Computed values

Crystal  Symmetry  Functional  Result
Cs2Al2As2O7  Imm2  r2SCAN  net moment 0.00 μB per atom
Sr2CoNCl2  Immm  r2SCAN+rVV10  energy of formation -1.70 eV per atom
Tl4OF2  I-42d  r2SCAN+rVV10  energy of formation -1.29 eV per atom
SrSc2ThO6  P4/mmm  r2SCAN  calculated band gap 3.80 eV